Calculated properties

HSE06 + one-dimensional multiphonon theory predicts that a Co substitutional on Hf in monoclinic HfO$_{2}$ (net spin 4 μB at charge +1 and 5 μB at charge 0, in a metastable form at charge +1) (remark: the same atoms are lower as another defect; may be a broken-symmetry spin state; the host also self-traps holes; from an extrapolated curve; near or past the s-wave limit, so it only shows fast capture; such values missed their lab check badly, and real capture can be far faster) has a direct multiphonon-emission cross section for valence-band hole capture at 300 K, q = 0 of 2e-15 cm², a direct multiphonon-emission cross section for valence-band hole capture at 150 K, q = 0 of 4.1e-16 cm², a direct multiphonon-emission cross section for valence-band hole capture at 450 K, q = 0 of 4.4e-15 cm², a hole capture coefficient C$_{p}$ at 300 K by direct multiphonon capture, initial charge state 0 of 1.4e-08 cm³/s and a local Arrhenius activation energy of the cross-section for capturing a hole at charge 0, near 300 K of 0.06 eV.
HISS + one-dimensional multiphonon theory with HSE06 coupling predicts that a Rh substitutional on Ga in wurtzite GaN [P6$_{3}$mc] (net spin 1 μB at charge +1 and 2 μB at charge 0) (remark: from an extrapolated curve; such values missed their lab check badly, and real capture can be far faster) has a direct multiphonon-emission cross section for valence-band hole capture at 300 K, q = 0 of 1.1e-17 cm².
HISS + one-dimensional multiphonon theory with HSE06 coupling gives P on N's site in beta-Si3N4 [P63/m] (on the N site with 3 Si neighbours at a mean 1.74 Å, net spin 1 μB at charge -1 and 0 μB at charge -2, in a metastable form at charge -1) (remark: one charge is never the lowest (negative U); depends on where the coupling is taken; such values missed their lab check badly, and real capture can be far faster) an electron-capture cross section of the -1 charge state at 300 K, direct multiphonon process of 5.7e-19 cm².
HSE06 + one-dimensional multiphonon theory predicts that a F substitutional on C neighboring a missing Si atom in 4H-SiC (on the hexagonal site of Si and the quasi-cubic site of C, net spin 2 μB at charge +1 and 1 μB at charge 0, in a metastable form at charge 0) (remark: the carrier changes its orbital on the way; from an extrapolated curve; other routes probably dominate; such values missed their lab check badly, and real capture can be far faster) has an electron-capture cross section of the +1 charge state at 300 K, direct multiphonon process of 3.4e-19 cm², an electron-capture cross section of the +1 charge state at 150 K, direct multiphonon process of 3.1e-19 cm², an electron-capture cross section of the +1 charge state at 450 K, direct multiphonon process of 6.4e-19 cm², a C$_{n}$ (300 K, direct multiphonon capture, defect charge q = +1 before capture) of 6.6e-12 cm³/s and an activation energy of the electron capture cross-section near 300 K, charge state +1 of 0.03 eV.